First-principles data

At the RPBE on r2SCAN+rVV10 geometries level, a single Pb atom on free-standing 1H-MoS2 monolayer with a double O_S substitution at one S column (remark: not checked against measurements; assumes that the spin changes freely) shows a cross-layer diffusion barrier starting at the landing site of 7.36 eV. At the HSE06-D3(BJ) on r2SCAN+rVV10 geometries level, one Si atom on free-standing monolayer hexagonal BN containing one divacancy (remark: r2SCAN+rVV10 missed the one such barrier measured; a trap on the path costs more to leave; only between two bound sites, not for getting free; leaving the opening costs more; partly strain, at r2SCAN+rVV10's lattice constant) shows a barrier height for translocation through the sheet starting from where it lands of 0.33 eV.